Calculated properties

Within DFT-r2SCAN, Cu2 Ge1 Mn1 Te4 [#121] is found to have an E_f of -0.23 eV/atom.
Within r²SCAN+rVV10, Ge6 In1 Se8 [#148] is found to have a shear elastic modulus of 14 GPa and a Young's modulus of 35 GPa.